BaAg₂SiS₃Se [P1]
functional: PET-OMAD-S (machine-learned potential)
formation enthalpy: -0.88 eV per atom

Zr2Cu3Ga [R-3m]
functional: r2SCAN+D3(BJ)-ATM
formation enthalpy: -0.30 eV per atom

CsKS [R3̄m]
functional: r²SCAN
formation enthalpy: -1.23 eV per atom

Ti₃MoN₂ [Imm2]
functional: PBEsol
formation enthalpy: -1.21 eV per atom

La5Ga [Cmmm]
functional: HSE06
remark: doubtful: it includes the strain energy of another functional's geometry
formation enthalpy: -0.15 eV per atom

YAgIn₅ [P4/mmm]
functional: PBEsol
formation enthalpy: -0.26 eV per atom

Mo₂BGe [P6₃/mmc]
functional: rev-vdW-DF2
remark: doubtful: it includes the strain energy of another functional's geometry
formation enthalpy: -0.26 eV per atom

NaLaZrO₄ [P4/nmm]
functional: vdW-DF-cx
remark: doubtful: it includes the strain energy of another functional's geometry
formation enthalpy: -3.19 eV per atom

AgLiIn₂Se₄ [I4̄]
functional: r²SCAN
formation enthalpy: -0.79 eV per atom

ordered RbSbS₀.₅Te₀.₅Se [P1]
functional: PBEsol
formation enthalpy: -0.62 eV per atom

ordered YPd₂Al₀.₅Ga₁.₅ [Amm2]
functional: r2SCAN+rVV10
formation enthalpy: -0.84 eV per atom

Mg2SiSe4 [I-42m]
functional: AM05
remark: doubtful: it includes the strain energy of another functional's geometry
formation enthalpy: -0.86 eV per atom

ordered Sn₀.₅Si₀.₅PbO₄ [P2/m]
functional: HSE06
formation enthalpy: -1.34 eV per atom

Sr₂VWO₆ [Fm3̄m]
functional: vdW-DF-cx
remark: not the ground state; doubtful: it includes the strain energy of another functional's geometry
formation enthalpy: -2.95 eV per atom

BaAgAl₃ [I4mm]
functional: optB88-vdW
formation enthalpy: -0.35 eV per atom

Cs2AuPbF6 [Fm-3m]
functional: r²SCAN
formation enthalpy: -2.24 eV per atom